HSE06+D3(BJ) gives hydrogen interstitial near the h-BN–1L WSe$_2$ interface (site 0.5 Å deep in the WSe$_2$ monolayer from interface 2, bound to 1 N (charge +1) or to 1 B (charge -1)) (remark: one site in one model; a metastable level; includes a wider rearrangement of the stack; not converged with the cell's size; this method missed its lab check; includes rebonding) a vertical transition level ε$_v$(0 → +1) above the monolayer WSe$_2$ valence band maximum of 0.27 eV, an energy gained by relaxing the defect in charge state +1 from the geometry of charge state 0 of 1.31 eV and a ΔQ (+1/0) of 3.5 amu^½ Å.